Simulation summary

| formula | case | theory | remark | 0 K dissociation energy [eV] |
|---|---|---|---|---|
| gas-phase dissociation HfCl3(StBu)⁻ → HfCl3 + StBu⁻ | - | ωB97M-V//ωB97X-D3(BJ) | not checked against measurements | 3.01 |
| the gas-phase dissociation SeMeCl⁺ → SeCl + CH3⁺ | - | ωB97M-V//ωB97X-D3(BJ) | not checked against measurements | 3.56 |
| TiF<sub>3</sub>⁻ formation by gas-phase elimination of atomic F from TiF<sub>4</sub>⁻ | - | ωB97M-V//ωB97X-D3(BJ) | not checked against measurements | 6.26 |
| rearranged MoOS<sub>2</sub>⁺ → MoS<sub>2</sub>⁺ + O (gas phase) | - | ωB97M-V//ωB97X-D3(BJ) | not checked against measurements; unsure, as CCSD(T) disagrees; spin-contaminated | 5.63 |
| gas-phase dissociation CF3OCF=CF2⁻ → CF2OCFCF2 + F⁻ | parent molecule: perfluoro(methyl vinyl ether) | ωB97M-V//ωB97X-D3(BJ) | not checked against measurements | 2.47 |
| gas-phase dissociation ZnMe(OPh)⁺ → Zn(OPh) + CH3⁺ | - | ωB97M-V//ωB97X-D3(BJ) | not checked against measurements | 5.47 |
| the gas-phase dissociation NClBr⁺ → NBr + Cl⁺ | - | ωB97M-V//ωB97X-D3(BJ) | not checked against measurements | 5.28 |
| breakup of the loosely bound anionic complex CHF<sub>3</sub>⁻ into free H⁻ and neutral CF<sub>3</sub> in vacuum | - | ωB97M-V//ωB97X-D3(BJ) | not checked against measurements; the ion is at best metastable | 2.81 |
| gas-phase dissociation AlMe(NHMe)⁺ → AlMe⁺ + NHMe | - | ωB97M-V//ωB97X-D3(BJ) | not checked against measurements | 4.08 |
| the gas-phase dissociation GeMe3I⁻ (in loosely held pieces) → GeMe3⁻ + I | - | ωB97M-V//ωB97X-D3(BJ) | not checked against measurements | 2.08 |
| the gas-phase dissociation GeMeF3⁺ → GeF3 + CH3⁺ | - | ωB97M-V//ωB97X-D3(BJ) | not checked against measurements | 1.44 |
| the gas-phase dissociation AlMe2(OiPr)⁻ → AlMe2 + OiPr⁻ | - | ωB97M-V//ωB97X-D3(BJ) | not checked against measurements; the ion is at best metastable | 3.23 |
| gas-phase dissociation SnMe3(O2CH)⁺ → SnMe3 + O2CH⁺ (rearranged) | - | ωB97M-V//ωB97X-D3(BJ) | not checked against measurements | 3.17 |
| the gas-phase dissociation Ta(NEt)F3⁻ → TaF3 + NEt⁻ | - | ωB97M-V//ωB97X-D3(BJ) | not checked against measurements | 6.05 |
| gas-phase dissociation Ta(NtBu)(OH)⁻ → Ta(OH)⁻ + NtBu | - | ωB97M-V//ωB97X-D3(BJ) | not checked against measurements | 6.48 |
| reaction MnBr<sub>3</sub>⁺(g, rearranged) → MnBr<sub>2</sub>(g) + Br⁺(g) | - | ωB97M-V//ωB97X-D3(BJ) | not checked against measurements | 3.33 |
| H loss from WO<sub>2</sub>H<sub>2</sub>⁺ to give WO<sub>2</sub>H⁺ in the gas phase | - | ωB97M-V//ωB97X-D3(BJ) | not checked against measurements | 0.80 |
| cleavage of free GaHBr<sub>2</sub>⁺ into GaHBr and Br with the charge retained on the Br fragment | - | ωB97M-V//ωB97X-D3(BJ) | not checked against measurements | 5.22 |
| gas-phase dissociation B(iPr)Cl2⁻ → BCl2 + iPr⁻ | - | ωB97M-V//ωB97X-D3(BJ) | not checked against measurements | 4.64 |
| unimolecular decomposition of the free CrBr cation to Br + Cr⁺ | - | ωB97M-V//ωB97X-D3(BJ) | not checked against measurements; includes a large, rough spin-orbit shift | 1.88 |
| the gas-phase dissociation AlH(AsH3)⁺ → AlH + AsH3⁺ | - | ωB97M-V//ωB97X-D3(BJ) | not checked against measurements | 2.74 |
| gas-phase dissociation SeH(OMe)⁻ → Se(OMe)⁻ + H | - | ωB97M-V//ωB97X-D3(BJ) | not checked against measurements | 1.66 |
| Cl loss from HfCl(OH)<sub>3</sub>⁺ to give Hf(OH)<sub>3</sub>⁺ in the gas phase | - | ωB97M-V//ωB97X-D3(BJ) | not checked against measurements | 1.17 |
| gas-phase dissociation SnMe3Et⁺ → SnMe3 + C2H5⁺ | - | ωB97M-V//ωB97X-D3(BJ) | not checked against measurements | 2.66 |
| gas-phase dissociation Si(O)MeCl⁺ → SiOCl + CH3⁺ | - | ωB97M-V//ωB97X-D3(BJ) | not checked against measurements | 3.39 |
| gas-phase dissociation GaMe(NH2)⁺ → GaMe + NH2⁺ | - | ωB97M-V//ωB97X-D3(BJ) | not checked against measurements | 6.93 |
| gas-phase dissociation GaCl2(OiPr)⁺ → GaCl(OiPr)⁺ + Cl | - | ωB97M-V//ωB97X-D3(BJ) | not checked against measurements; the ion is at best metastable | 2.01 |
| gas-phase dissociation Ru(dmpd)⁺ → Ru⁺ + dmpd | dmpd: 2,4-dimethylpentadienyl | ωB97M-V//ωB97X-D3(BJ) | not checked against measurements; unsure, as CCSD(T) disagrees; an atom's spin-orbit lowering may be too small | 4.33 |
| gas-phase bond cleavage in NbOBr⁻ yielding NbBr + O⁻ | - | ωB97M-V//ωB97X-D3(BJ) | not checked against measurements | 7.63 |
| gas-phase dissociation AlMe(NiPr2)⁻ → AlMe + NiPr2⁻ | - | ωB97M-V//ωB97X-D3(BJ) | not checked against measurements | 2.48 |
| unimolecular decomposition of the isolated, weakly bound Ru(CO)<sub>4</sub>(NH<sub>3</sub>)⁻ complex to Ru(CO)<sub>4</sub>⁻ and NH<sub>3</sub> | - | ωB97M-V//ωB97X-D3(BJ) | not checked against measurements | 0.19 |
| gas-phase dissociation AlCl2(hfac)⁻ → AlCl2 + hfac⁻ | hfac: hexafluoroacetylacetonato | ωB97M-V//ωB97X-D3(BJ) | not checked against measurements | 4.85 |